Simulation summary

aqueous cleavage of the Si-O bond of Si(OH)3-OC(O)CH3 (a cluster model of deposited SiO2) by F⁻, 3 additional explicit water molecules, 1 M etchant, associative mechanism / ωB97M-V/C-PCM//B3LYP-D4 (remark: this method missed its lab check; the change with temperature is unreliable) / log10(k_Eyring/s⁻¹) per bond at 80 °C with 1 mol/L etchant: 7.6
the aqueous cleavage of the In-O bond of In(OH)2(H2O)-OIn(OH)2(H2O) (a cluster model of In2O3) by H2PO4⁻, 3 further explicit waters, etchant at 1 mol/L, a path on which the metal first binds the new group / r2SCAN-D4/SMD//B3LYP-D4 (remark: this method missed its lab check; the change with temperature is unreliable; the metal has fewer neighbors than in many solids, so may react far more easily than its film; the metal may hold too few waters; ωB97M-V's barriers on metals are below measured ones; forms with a further bridge, which can be much lower, were left out) / log10(k_Eyring/s⁻¹) per bond at 80 °C with 1 mol/L etchant: 6.4 / log10(k_Eyring/s⁻¹) per bond at 160 °C with 1 mol/L etchant: 7.5
aqueous-phase scission of the aluminum–nitrogen bond in Al(OH)2(H2O)-NH2 (a molecular model for AlN) by HCl, 3 additional explicit water molecules, 1 M preassociated etchant, incoming ligand binds to the metal first / PBE0-D3(BJ)/SMD//B3LYP-D4 (remark: this method missed its lab check; the change with temperature is unreliable; the metal has fewer neighbors than in many solids, so may react far more easily than its film; the metal may hold too few waters; ωB97M-V's barriers on metals are below measured ones) / log10 k (Eyring, per bond, k in s⁻¹, 80 °C, 1 M preassociated etchant): 6.9
reaction of aqueous HF2⁻ with Si(SiH3)3-Cl (a cluster model of Si after halogen etching) that breaks the Si-Cl bond, 4 additional explicit water molecules, 1 M etchant, associative mechanism / LC-ωPBE-D3(BJ)/SMD//B3LYP-D4 (remark: this method missed its lab check; the change with temperature is unreliable; rough, as its top isn't a saddle) / log10(k_Eyring/s⁻¹) per bond at 80 °C with 1 mol/L etchant: 7.1
aqueous-phase scission of the tin–oxygen bond in Sn(OH)3-OSn(OH)3 (a molecular model for SnO2) by H3PO4, 6 additional explicit water molecules, 1 M etchant, pathway in which the metal first binds the incoming group / r2SCAN-D4/SMD//B3LYP-D4 (remark: this method missed its lab check; the change with temperature is unreliable; the metal has fewer neighbors than in many solids, so may react far more easily than its film; the metal may hold too few waters; ωB97M-V's barriers on metals are below measured ones; forms with a further bridge, which can be much lower, were left out) / log10(k_Eyring/s⁻¹) per bond at 80 °C with 1 mol/L etchant: 3.8 / log10(k_Eyring/s⁻¹) per bond at 160 °C with 1 mol/L etchant: 5.6
aqueous-phase scission of the silicon–oxygen bond in Si(OSiH3)F2-OSiH3 (a molecular model for SiO2) by H3PO4, 4 additional explicit water molecules, 1 M etchant, associative mechanism / r2SCAN-D4/SMD//B3LYP-D4 (remark: this method missed its lab check; the change with temperature is unreliable) / log10(k_Eyring/s⁻¹) per bond at 80 °C with 1 mol/L etchant: 3.4 / log10(k_Eyring/s⁻¹) per bond at 160 °C with 1 mol/L etchant: 3.2
aqueous reaction of the HF2⁻ ion with Ti(OH)3–OSi(OH)3 (a molecular model of titanium silicate) to cleave the Ti–O linkage, 3 additional explicit water molecules, 1 M etchant, pathway in which the metal first binds the incoming group / r2SCAN-D4/SMD//B3LYP-D4 (remark: this method missed its lab check; the change with temperature is unreliable; the metal has fewer neighbors than in many solids, so may react far more easily than its film; the metal may hold too few waters; ωB97M-V's barriers on metals are below measured ones; forms with a further bridge, which can be much lower, were left out) / log10(k_Eyring/s⁻¹) per bond at 80 °C with 1 mol/L etchant: 8.0
aqueous cleavage of the Si-O bond of Si(OH)2-O in the ring Si(OH)2O(SiH2O)2 (a cluster model of strained SiO2) by two HF, reactants plus 3 explicit H2O, preformed etchant complex conc. 1 M, associative mechanism / LC-ωPBE-D3(BJ)/SMD//B3LYP-D4 (remark: this method missed its lab check; the change with temperature is unreliable) / log10 k (Eyring, per bond, k in s⁻¹, 80 °C, 1 M preassociated etchant): 3.1
the aqueous cleavage of the Zn-O bond of Zn(OH)(H2O)2-OZn(OH)(H2O)2 (a cluster model of an oxide of In, Ga, Zn or Sn, such as IGZO or ITO) by acid hydrolysis with H3O⁺, 3 further explicit waters, etchant at 1 mol/L, hydrolysis / r2SCAN-D4/SMD//B3LYP-D4 (remark: this method missed its lab check; the change with temperature is unreliable; the metal has fewer neighbors than in many solids, so may react far more easily than its film; the metal may hold too few waters; ωB97M-V's barriers on metals are below measured ones; forms with a further bridge, which can be much lower, were left out) / log10(k_Eyring/s⁻¹) per bond at 80 °C with 1 mol/L etchant: 7.9 / log10(k_Eyring/s⁻¹) per bond at 160 °C with 1 mol/L etchant: 8.8
Si–Ge bond cleavage in Si(GeH3)(SiH3)(OH)-GeH3 (a cluster model of SiGe) by HF2⁻ in aqueous solution, 3 additional explicit water molecules, 1 M etchant, associative mechanism / LC-ωPBE-D3(BJ)/SMD//B3LYP-D4 (remark: this method missed its lab check; the change with temperature is unreliable; ωB97M-V's barriers for Ge and SiGe are far above those from measured etch rates) / log10(k_Eyring/s⁻¹) per bond at 80 °C with 1 mol/L etchant: -0.8
AlCl2(H2O)–NHAl(OH)2(H2O) + H2O (aqueous Al–N cleavage, AlN cluster model), hydrolysis in pure water, 3 additional explicit water molecules / PBE0-D3(BJ)/SMD//B3LYP-D4 (remark: this method missed its lab check; the change with temperature is unreliable; the metal has fewer neighbors than in many solids, so may react far more easily than its film; the metal may hold too few waters; ωB97M-V's barriers on metals are below measured ones; forms with a further bridge, which can be much lower, were left out) / log10 of the reaction rate per bond in 1/s from the Eyring equation for pure water at 80 °C: 3.8 / log10 of the reaction rate per bond in 1/s from the Eyring equation for pure water at 160 °C: 4.4
aqueous-phase scission of the aluminum–antimony bond in Al(OH)2(H2O)-SbH2 (a molecular model for AlSb) by HCl, 3 additional explicit water molecules, 1 M preassociated etchant, incoming ligand binds to the metal first / LC-ωPBE-D3(BJ)/SMD//B3LYP-D4 (remark: this method missed its lab check; the change with temperature is unreliable; the metal has fewer neighbors than in many solids, so may react far more easily than its film; the metal may hold too few waters; ωB97M-V's barriers on metals are below measured ones) / log10 k (Eyring, per bond, k in s⁻¹, 80 °C, 1 M preassociated etchant): 7.2
Si-Ge bond oxidation by H2O2 + HCl in water (SiGe, cluster model Si(GeH3)2(OH)-GeH3), nonconcerted oxidation, 3 additional explicit H₂O, 1 M preformed etchant complex / PBE0-D3(BJ)/SMD//B3LYP-D4 (remark: this method missed its lab check; the change with temperature is unreliable; a structure keeps a stray imaginary mode; ωB97M-V's barriers for Ge and SiGe are far above those from measured etch rates) / log10 k (Eyring, per bond, k in s⁻¹, 80 °C, 1 M preassociated etchant): -3.7
HO2⁻ attack on the Ti-N bond of Ti(OH)3-NHTi(OH)3 in water, with the O-O bond of HO2⁻ kept intact (cluster model of an oxidised Ti nitride surface), 3 additional explicit water molecules, 1 M etchant, pathway in which the metal first binds the incoming group / LC-ωPBE-D3(BJ)/SMD//B3LYP-D4 (remark: this method missed its lab check; the change with temperature is unreliable; the metal has fewer neighbors than in many solids, so may react far more easily than its film; the metal may hold too few waters; ωB97M-V's barriers on metals are below measured ones; forms with a further bridge, which can be much lower, were left out) / log10(k_Eyring/s⁻¹) per bond at 80 °C with 1 mol/L etchant: 8.2
the aqueous cleavage of the Si-Ge bond of SiH2(GeH3)-GeH3 (a cluster model of SiGe) by NH2O⁻, 3 further explicit waters, etchant at 1 mol/L, associative path / LC-ωPBE-D3(BJ)/SMD//B3LYP-D4 (remark: this method missed its lab check; the change with temperature is unreliable; ωB97M-V's barriers for Ge and SiGe are far above those from measured etch rates) / log10(k_Eyring/s⁻¹) per bond at 80 °C with 1 mol/L etchant: 4.4
OH⁻-induced splitting of the Si–N bond of the water-solvated silicon nitride cluster Si(OH)3-NHSiH3, no extra explicit H2O, [etchant] = 1 M, associative mechanism / DLPNO-CCSD(T)/CBS//B3LYP-D4 plus ωB97M-V/SMD solvation (remark: this method missed its lab check; the change with temperature is unreliable; with so few waters the barrier may be far off; ωB97M-V's Si-N barriers are far below those from measured etch rates) / log10(k_Eyring/s⁻¹) per bond at 80 °C with 1 mol/L etchant: 2.1
aqueous-phase oxidation of the Ge-Ge bond of Ge(GeH3)2(OH)-GeH3 (Ge cluster model) by PAA + HF, nonconcerted oxidation, 3 additional explicit H₂O, 1 M preformed etchant complex / PBE0-D3(BJ)/SMD//B3LYP-D4 (remark: this method missed its lab check; the change with temperature is unreliable; ωB97M-V's barriers for Ge and SiGe are far above those from measured etch rates) / log10 k (Eyring, per bond, k in s⁻¹, 80 °C, 1 M preassociated etchant): -1.8
Si-Ge oxidation in Si(GeH3)3-GeH3 (cluster model for SiGe) by peroxyethanoic acid with added HF, aqueous, 3 extra waters included explicitly, relative to the preassociated etchant at 1 M, single-step oxidation path / r2SCAN-D4/SMD//B3LYP-D4 (remark: this method missed its lab check; the change with temperature is unreliable; ωB97M-V's barriers for Ge and SiGe are far above those from measured etch rates) / log10 k (Eyring, per bond, k in s⁻¹, 80 °C, 1 M preassociated etchant): -2.7
the aqueous cleavage of the W-O bond of WO2(OH)-OWO2OH (a cluster model of WO3) by acid hydrolysis with H3O⁺, 2 further explicit waters, etchant at 1 mol/L, hydrolysis / PBE0-D3(BJ)/SMD//B3LYP-D4 (remark: this method missed its lab check; the change with temperature is unreliable; rough, as its top isn't a saddle; the metal has fewer neighbors than in many solids, so may react far more easily than its film; the metal may hold too few waters; ωB97M-V's barriers on metals are below measured ones; forms with a further bridge, which can be much lower, were left out) / log10(k_Eyring/s⁻¹) per bond at 80 °C with 1 mol/L etchant: 6.7 / log10(k_Eyring/s⁻¹) per bond at 160 °C with 1 mol/L etchant: 6.1
the aqueous cleavage of the Si-O bond of Si(NH2)2(OH)-OSiH3 (a cluster model of silicon oxynitride) by water (helped by NH3), 3 further explicit waters, etchant at 1 mol/L, associative path / r2SCAN-D4/SMD//B3LYP-D4 (remark: this method missed its lab check; the change with temperature is unreliable; probably overstates the barrier, as another protonated group would leave first) / log10(k_Eyring/s⁻¹) per bond at 80 °C with 1 mol/L etchant: 1.9
aqueous-phase acidic Si–Br hydrolysis with H3O⁺ in a Si(SiH3)3–Br cluster representing silicon after halogen etching, 2 additional explicit water molecules, 1 M etchant, associative mechanism / ωB97M-V/C-PCM//B3LYP-D4 (remark: this method missed its lab check; the change with temperature is unreliable; rough, as its top isn't a saddle; probably too high, as the hydronium must stay beside the bond) / log10(k_Eyring/s⁻¹) per bond at 80 °C with 1 mol/L etchant: -1.8 / log10(k_Eyring/s⁻¹) per bond at 160 °C with 1 mol/L etchant: -0.6
Si–N bond cleavage in Si(CH2SiH3)(OH)2-NHSiH3 (a cluster model of SiCN) by H2PO4⁻ in aqueous solution, 3 additional explicit water molecules, 1 M etchant, associative mechanism / PBE0-D3(BJ)/SMD//B3LYP-D4 (remark: this method missed its lab check; the change with temperature is unreliable; ωB97M-V's Si-N barriers are far below those from measured etch rates) / log10(k_Eyring/s⁻¹) per bond at 80 °C with 1 mol/L etchant: 2.5 / log10(k_Eyring/s⁻¹) per bond at 160 °C with 1 mol/L etchant: 2.5
Si(OSiH3)(NH2)2-NHSiH3 + H2PO4⁻ reaction in water (Si–N cleavage, silicon oxynitride cluster model), 3 additional explicit water molecules, 1 M etchant, associative mechanism / LC-ωPBE-D3(BJ)/SMD//B3LYP-D4 (remark: this method missed its lab check; the change with temperature is unreliable; ωB97M-V's Si-N barriers are far below those from measured etch rates) / log10(k_Eyring/s⁻¹) per bond at 80 °C with 1 mol/L etchant: 7.1 / log10(k_Eyring/s⁻¹) per bond at 160 °C with 1 mol/L etchant: 6.3
F⁻-induced Si-Ge bond rupture with NH4⁺ present in the SiH(OH)2-GeH3 cluster model of SiGe in aqueous media, reactants plus 3 explicit H2O, preformed etchant complex conc. 1 M, associative mechanism / r2SCAN-D4/SMD//B3LYP-D4 (remark: this method missed its lab check; the change with temperature is unreliable; ωB97M-V's barriers for Ge and SiGe are far above those from measured etch rates) / log10 k (Eyring, per bond, k in s⁻¹, 80 °C, 1 M preassociated etchant): 6.6
Si-Si oxidation step for Si in HCl/H2O2/H2O solution (cluster model: SiH(OH)2-SiH3), nonconcerted oxidation, 3 additional explicit H₂O, 1 M preformed etchant complex / r2SCAN-D4/SMD//B3LYP-D4 (remark: this method missed its lab check; the change with temperature is unreliable) / log10 k (Eyring, per bond, k in s⁻¹, 80 °C, 1 M preassociated etchant): 4.4
aqueous cleavage of the Si-O bond of SiH-O at a corner of the cage Si4O6, whose other corners bear H (a cluster model of hydrogen silsesquioxane) by F⁻, 3 additional explicit water molecules, 1 M etchant, associative mechanism / ωB97M-V/C-PCM//B3LYP-D4 (remark: this method missed its lab check; the change with temperature is unreliable; rough, as its top isn't a saddle) / log10(k_Eyring/s⁻¹) per bond at 80 °C with 1 mol/L etchant: 5.0
aqueous hydrolysis of the germanium model compound Ge(GeH3)(OH)F-GeH3 at the Ge-Ge bond, +3 explicit H2O, pure H2O, associative / LC-ωPBE-D3(BJ)/SMD//B3LYP-D4 (remark: this method missed its lab check; the change with temperature is unreliable; ωB97M-V's barriers for Ge and SiGe are far above those from measured etch rates) / log10 of the reaction rate per bond in 1/s from the Eyring equation for pure water at 80 °C: -11.0 / log10 of the reaction rate per bond in 1/s from the Eyring equation for pure water at 160 °C: -8.3
Si-Ge bond oxidation by H2O2 + NH3 in water (SiGe, cluster model SiH3-GeH3), nonconcerted oxidation, 3 additional explicit H₂O, 1 M preformed etchant complex / r2SCAN-D4/SMD//B3LYP-D4 (remark: this method missed its lab check; the change with temperature is unreliable; ωB97M-V's barriers for Ge and SiGe are far above those from measured etch rates) / log10 k (Eyring, per bond, k in s⁻¹, 80 °C, 1 M preassociated etchant): 3.7
the aqueous cleavage of the Si-O bond of SiF3-OSi(OH)3 (a cluster model of SiO2) by water, 2 further explicit waters, in pure water, associative path / PBE0-D3(BJ)/SMD//B3LYP-D4 (remark: this method missed its lab check; the change with temperature is unreliable) / log10 of the reaction rate per bond in 1/s from the Eyring equation for pure water at 80 °C: 6.2 / log10 of the reaction rate per bond in 1/s from the Eyring equation for pure water at 160 °C: 5.7
the aqueous cleavage of the W-N bond of WO2(OH)-NHWO2OH (a cluster model of the oxidised surface of a nitride of W) by HF, 3 further explicit waters, etchant at 1 mol/L, a path on which the metal first binds the new group / LC-ωPBE-D3(BJ)/SMD//B3LYP-D4 (remark: this method missed its lab check; the change with temperature is unreliable; the metal has fewer neighbors than in many solids, so may react far more easily than its film; the metal may hold too few waters; ωB97M-V's barriers on metals are below measured ones; forms with a further bridge, which can be much lower, were left out) / log10(k_Eyring/s⁻¹) per bond at 80 °C with 1 mol/L etchant: 11.3
the aqueous cleavage of the Si-N bond of Si(OH)3-N(CH3)SiH3 (a cluster model of SiCN) by HF, 3 further explicit waters, etchant at 1 mol/L, associative path / r2SCAN-D4/SMD//B3LYP-D4 (remark: this method missed its lab check; the change with temperature is unreliable; ωB97M-V's Si-N barriers are far below those from measured etch rates) / log10(k_Eyring/s⁻¹) per bond at 80 °C with 1 mol/L etchant: 6.7
aqueous-phase scission of the germanium–oxygen bond in Ge(SiH3)3-OH (a molecular model for SiGe) by H3PO4, explicit solvation by 3 extra waters, 1 molar etchant, direct channel, not via an adduct / PBE0-D3(BJ)/SMD//B3LYP-D4 (remark: this method missed its lab check; the change with temperature is unreliable) / log10(k_Eyring/s⁻¹) per bond at 80 °C with 1 mol/L etchant: 3.8 / log10(k_Eyring/s⁻¹) per bond at 160 °C with 1 mol/L etchant: 3.5